DFT results

With TM, we obtain for Li2Ti2Pt2AlGa in P4mm a DOS within ~0.4 eV of EF of 0.476 states/eV per atom.